DFT results

Crystal & Space group & Method & DOS at the Fermi level [per eV per atom] \\
\hline
CaAg2Ge & Cm & DFT-r2SCAN & 0.34 \\